According to BLYP, a (1 1 0) slab of Pb1 S5 Sr4 [I4/m] (slab thickness = 13.3 Å) has a CBM depth below vacuum of 0.96 eV.